When GdAs (space group Fm3̄m) is calculated with r2SCAN (remark: in its own antiferromagnetic order), the magnetic moment per atom is 0.00 μB per atom.